Calculated properties

| Crystal | Symmetry | Case | Theory | Result |
|---|---|---|---|---|
| cubic Ag7Cd | Fm-3m | on the lattice of Ag7In | r²SCAN | mean distance to the nearest neighbour 2.930 Å; mean distance from the Cd site to its 12 nearest neighbours 2.930 Å |
| hexagonal RbSc2Se4Tl | P-6m2 | - | HSE06 | electron effective mass 0.77 m_e |
| CrAsSe4 | C2/m | spins 120° spiral | HSE06 | magnetic moment 0.00 μB/atom |
| cubic BaKP | F-43m | -1.2% biaxial strain in the (110) plane | GW (G0W0@r2SCAN) | theoretical band gap 2.01 eV |
| Ag5Al4 | Immm | - | rMS-RPBEl | theoretical band gap 0.00 eV |
| tetragonal Fe2Hf3Ni | I4/mmm | I4/mmm order with 67% unlike pairs | PET-OMat-S (machine-learned potential) | transverse speed of sound in a polycrystal 2.159 km/s; elastic Debye temperature 288.4 K |
| Hf3TiPt6 | Amm2 | - | r²SCAN | lattice constant a 4.842 Å; lattice constant b 4.844 Å; lattice constant c 14.59 Å; density 17.03 g/cm³; mean distance to the nearest neighbour 2.719 Å |
| hexagonal Na2SSe | P6_3mc | -1.6% biaxial strain in the (10-10) plane | HSE06 | electron effective mass 0.45 m_e |
| Ni2AuBi | F-43m | - | MS2 | density of states within about 0.2 eV of the Fermi level 0.868 states/eV per atom; mean Fermi velocity 3.674 10⁵ m/s |
| InSn2 | I4/mmm | - | r²SCAN | formation energy 0.16 eV/atom |
| trigonal Cu2ErLaSi2 | P-3m1 | - | r²SCAN | volume 19.7 Å³/atom |
| Ti3Cu4SiGe | P-6 | - | r²SCAN | formation energy -0.41 eV/atom |